Calculated properties

* D022 titanium trialuminide: BLYP average DOS within approximately ±0.2 eV of the Fermi level 0.460 states/eV per atom, Fermi velocity averaged over the Fermi surface 4.429 10⁵ m/s
* titanium(II) sulfide (P-6m2), (11-20) surface, 11.2 Å film: DFT (r2SCAN) average DOS within approximately ±0.2 eV of the Fermi level 0.592 states/eV per atom
* WC-type niobium mononitride, (11-20) surface, 7.4 Å film: DFT (PBEsol) average DOS within approximately ±0.2 eV of the Fermi level 0.570 states/eV per atom
* Mo (Im-3m): DFT (PBE) average DOS within approximately ±0.2 eV of the Fermi level 0.610 states/eV per atom, Fermi velocity averaged over the Fermi surface 8.173 10⁵ m/s